Calculated properties

Σ53 (720)[001] symmetric tilt grain boundary in fcc Ir | r²SCAN | largest cavity radius, center to nearest nucleus 2.32 Å
the asymmetric 22.6° grain boundary (13 -11 3)/(7 13 -9) (Σ13) in fcc Rh | r²SCAN | radius of the largest sphere containing no nuclei 2.21 Å
twin boundary with (411) boundary plane in MoSi2 (C11b structure) | r²SCAN | largest cavity radius, center to nearest nucleus 2.17 Å
asymmetric 75° grain boundary (1 -4 2)/(-1 0 6) in L10 TiAl | r²SCAN (remark: without spin, though a magnetic state lies lower) | radius of the largest sphere containing no nuclei 2.22 Å
Σ65 (740)[001] symmetric tilt grain boundary in diamond-cubic Si | r²SCAN | largest cavity radius, center to nearest nucleus 2.52 Å
asymmetric 21.8° grain boundary (1 -5 3)/(1 -17 5) (Σ21) in CsCl-type RuAl | r²SCAN (remark: a lower structure may exist) | radius of the largest sphere containing no nuclei 2.26 Å
the Σ43 (335)[1-10] symmetric tilt grain boundary in fluorite NiSi2 | r²SCAN | largest cavity radius, center to nearest nucleus 2.34 Å
Σ11(113)[1-10] symmetric tilt boundary in an fcc Au bicrystal | r²SCAN | largest cavity radius, center to nearest nucleus 2.22 Å